## (20-1)-oriented monoclinic Zr6As2O surface (space group C2/m)
PBEsol results
surface energy per unit area: 1.85 J m-2

## alpha-Y2Si2O7 (space group P-1), (01-1) surface
r²SCAN results
surface energy per unit area: 1.19 J m-2

## (210)-oriented orthorhombic AlMgSi surface (space group Pnma)
PBEsol results
surface energy per unit area: 0.81 J m-2

## (101)-oriented monoclinic InTe2Se surface (space group P21/m)
r2SCAN+rVV10 results
surface energy per unit area: 0.34 J m-2

## (0001)-oriented ilmenite-type manganese metagermanate surface
r2SCAN+U results
surface energy per unit area: 0.81 J m-2

## (3-1-21)-oriented rhombohedral Sn3SrCs4Se9 surface (space group R3)
r2SCAN+rVV10 results
remark: perhaps lowered by a distortion
surface energy per unit area: 0.44 J m-2

## (10-11)-oriented rhombohedral Li2Si surface (space group R-3m)
r2SCAN+rVV10 results
surface energy per unit area: 0.57 J m-2

## (113)-oriented tetragonal NiZrGe2 surface (space group P4/nmm), NM calculation
PBEsol results
surface energy per unit area: 1.66 J m-2

## SrRh3Sb2 (space group C2/m), (201) surface
r²SCAN results
surface energy per unit area: 1.17 J m-2

## (10-10)-oriented hexagonal In3Tm5 surface (space group P63/mcm)
r²SCAN results
surface energy per unit area: 1.17 J m-2

## (110)-oriented orthorhombic Rh2Ni surface (space group Immm)
r²SCAN results
surface energy per unit area: 2.03 J m-2

## (10-2)-oriented monoclinic HfSe2S surface (space group P21/m)
r²SCAN results
surface energy per unit area: 0.13 J m-2

## AgZnGaTe3 (space group C2221), (130) surface
r2SCAN+rVV10 results
surface energy per unit area: 0.41 J m-2

## (001)-oriented orthorhombic Ni2Sc3Si3 surface (space group Cmcm), NM calculation
r2SCAN+rVV10 results
surface energy per unit area: 1.80 J m-2

## (11-1)-oriented monoclinic GaV23Sc4Ge24 surface (space group C2)
r²SCAN results
surface energy per unit area: 1.80 J m-2

## (101)-oriented tetragonal Ni2MgY2 surface (space group P4/mbm), NM calculation
r²SCAN results
surface energy per unit area: 1.33 J m-2